First-principles data

In2K3Br5 (space group I4/mmm, No. 139), (110) slab, slab thickness = 13.0 Å
functional: PET-OMat-S (machine-learned potential)
surface formation energy: 0.1 J m-2

monoclinic tungsten diphosphide, (100) slab, slab thickness = 11.1 Å
functional: DFT (PBEsol)
surface formation energy: 1.8 J m-2

Co3Ti (space group R-3m, No. 166), (0001) slab, slab thickness = 18.4 Å
functional: DFT (PBEsol)
surface formation energy: 2.6 J m-2

SnCd4S5 (space group I4/mmm, No. 139), (001) slab, slab thickness = 13.6 Å
functional: HSE06 hybrid DFT
remark: doubtful: it includes the strain energy of another functional's geometry
surface formation energy: 0.4 J m-2

Sn2Nb2ZrHf (space group I4mm, No. 107), (100) slab, slab thickness = 6.0 Å
functional: BLYP
remark: doubtful: it includes the strain energy of another functional's geometry
surface formation energy: 1.4 J m-2

TiTaAl4 (space group Cmcm), (010) surface, 6.1 Å film
functional: MACE-MPA-0 (machine-learned potential)
surface formation energy: 1.9 J m-2

SrRuPF (space group P4/nmm), (100) surface, 10.0 Å film
functional: HISS
remark: doubtful: it includes the strain energy of another functional's geometry
surface formation energy: 1.3 J m-2

Sn2In3PdCa3 (space group P-62m, No. 189), (10-10) slab, slab thickness = 13.1 Å
functional: r2SCAN meta-GGA
surface formation energy: 0.8 J m-2

KCrO2 (space group P63/mmc), (11-20) surface, 6.1 Å film
functional: HSE06 hybrid DFT
remark: not the ground state
surface formation energy: 1.0 J m-2

AlGaAsSb (space group Pmm2, No. 25), (100) slab, slab thickness = 10.5 Å
functional: HISS
remark: doubtful: it includes the strain energy of another functional's geometry
surface formation energy: 0.7 J m-2

MgPb2S3 (space group Immm), (100) surface, 7.9 Å film
functional: r2SCAN meta-GGA
surface formation energy: 0.5 J m-2

In5N3P2 (space group R3m, No. 160), (11-20) slab, slab thickness = 5.6 Å
functional: r2SCAN+D3(BJ)-ATM
surface formation energy: 1.0 J m-2

Al5Co (space group P-3m1, No. 164), (10-10) slab, slab thickness = 4.9 Å
functional: DFT (PBEsol)
surface formation energy: 1.2 J m-2

Fe3Y2Si (space group P6_3/mmc, No. 194), (10-10) slab, slab thickness = 13.2 Å
functional: r2SCAN meta-GGA
remark: doubtful
surface formation energy: 1.4 J m-2

aluminum oxide (space group P2_1/c, No. 14), (010) slab, slab thickness = 18.0 Å
functional: r2SCAN meta-GGA
surface formation energy: 1.3 J m-2
observed: Al2O3 (phase not stated): mean surface energy = 0.905 J/m² (polycrystal)

Al2BaTe4 (space group P4/nbm, No. 125), (100) slab, slab thickness = 16.9 Å
functional: PET-OMat-S (machine-learned potential)
surface formation energy: 0.1 J m-2

PtRh2Ir (space group P4/mmm, No. 123), (110) slab, slab thickness = 7.6 Å
functional: DFT (PBEsol)
surface formation energy: 2.9 J m-2

GaBi3O6 (space group P2_1/c, No. 14), (001) slab, slab thickness = 16.2 Å
functional: HSE06 hybrid DFT
remark: doubtful: it includes the strain energy of another functional's geometry
surface formation energy: 0.6 J m-2

AgAlSe2 (space group R-3m), (10-10) surface, 4.3 Å film
functional: r2SCAN meta-GGA
surface formation energy: 0.8 J m-2

W2Ti2C3 (space group C2/m, No. 12), (001) slab, slab thickness = 10.3 Å
functional: MACE-MPA-0 (machine-learned potential)
surface formation energy: 2.8 J m-2

PbHfO3 (space group C2/m), (110) surface, 11.2 Å film
functional: rev-vdW-DF2
remark: doubtful: it includes the strain energy of another functional's geometry
surface formation energy: 0.8 J m-2

vanadium(III) fluoride (space group Pnma, No. 62), (001) slab, slab thickness = 7.8 Å
functional: r2SCAN meta-GGA
surface formation energy: 0.8 J m-2

ZrNbO4 (space group I41md), (110) surface, 7.2 Å film
functional: DFT (PBEsol)
surface formation energy: 1.1 J m-2

HfScN2 (space group R-3m, No. 166), (11-20) slab, slab thickness = 7.9 Å
functional: HSE06 hybrid DFT
remark: doubtful: it includes the strain energy of another functional's geometry
surface formation energy: 3.1 J m-2